DFT results

a-SiCN:H with 39 at.% H (modeled as Si36N22C28H54), reaction Si-C + HBr → Si-Br + H-C of one molecule with one Si-C bond, at one 1.91 Å bond picked as typical, with the attacked Si bonded to 1 N and 3 C, and the leaving C to 4 Si at angles of 99°, 102° and 108° to the bond, in the product by r2SCAN+rVV10 (remark: the glass is a bond-switching model; the molecule splits at another bond first) => distance from the attacked Si to the leaving C 3.32 Å, distance from the attacked Si to the molecule's Br 2.33 Å, distance from the molecule's Br to the transferred H 2.81 Å, distance from the leaving C to the transferred H 1.09 Å